First-principles data

formula & space group & system & theory & lowest ω$_{opt}$(Γ) (< 0 if imaginary) [cm⁻¹] \\
\hline
zinc-blende CdS & F-43m & +1.5% biaxial strain in the (110) plane & GGA-PBEsol & 226.3 \\
rhombohedral bismuth & - & - & GGA-PBE & 74.25 \\